Computed values

We ran r²SCAN+rVV10//rev-vdW-DF2 on the reaction H2O* + O* → 2 OH* on Mo(110) precovered with 10.7 O per nm² (1.12 nm² cell) (remark: the same calculation in rev-vdW-DF2 missed its lab check on clean surfaces' barriers; the layer has a lower arrangement that the search missed) and found that its reverse activation energy relative to the separately adsorbed products is 0.99 eV and its transition-state destabilization relative to the clean surface, both energies referenced to the gas (positive = less stable) is 0.58 eV.
We ran optB88-vdW//rev-vdW-DF2 on N₂(a) → 2 N(a) over Rh(111) predosed with N to 6.0 atoms/nm² (slab area 1.01 × 10⁻¹⁴ cm² per cell) (remark: the same calculation in rev-vdW-DF2 missed its lab check on clean surfaces' barriers; the layer rearranges into a lower form than its reference; the layer has a lower arrangement that the search missed) and found that its reverse activation energy relative to the separately adsorbed products is 1.82 eV.
We ran RPBE//rev-vdW-DF2 on the reaction Si2H6* → SiH3SiH2* + H* on Ru(0001) precovered with 5.9 O per nm² (1.02 nm² cell) (remark: an adsorbate has partly split) and found that its reverse activation energy relative to the separately adsorbed products is 0.04 eV.
We ran optB88-vdW//rev-vdW-DF2 on the surface reaction SiI₃(ads) → SiI₂(ads) + I(ads) on Co/Si-terminated CoSi(100) initially covered with 7.7 O adatoms per nm² (slab area 1.17 × 10⁻¹⁴ cm² per cell) (remark: the same calculation in rev-vdW-DF2 missed its lab check on clean surfaces' barriers; the surface itself rearranges; the layer rearranges into a lower form than its reference; the layer rearranges into a higher form than its reference, and a lower one may exist; the layer has a lower arrangement that the search missed; the saddle has no imaginary mode on a rigid slab) and found that its reverse activation energy relative to the separately adsorbed products is 1.05 eV.